Simulation summary

formula & case & functional & remark & onset of the O K-edge absorption (where the cross-section reaches 0.25 Mb) [eV] & centroid of the O K-edge absorption (over 528 to 548 eV) [eV] & peak energy of the O K-edge absorption (1st of 3 peaks) [eV] & peak energy of the O K-edge absorption (2nd of 3 peaks) [eV] & peak energy of the O K-edge absorption (3rd of 3 peaks) [eV] \\
\hline
InGaZnO4 with an amorphous structure & O atom (neighbours Ga at 1.91 Å (which has 4 O), Ga at 1.94 Å (4 O), In at 2.20 Å (5 O), Zn at 2.24 Å (4 O); 3.59 Å from the defect) at an O vacancy (charge 0; the missing O was bonded to 1 In, 1 Ga and 2 Zn; nearest metals Ga at 1.7 Å, Zn at 1.8 Å, Zn at 2.3 Å, In at 2.4 Å and Zn at 3.2 Å), spectrum broadened by 1 eV, photon energies calibrated using the experimental ZnO peak & r²SCAN with half a core hole & such values missed their lab check; a learned potential made the glass & 532.76 & 538.76 & 534.7 & 538.4 & 545.0 \\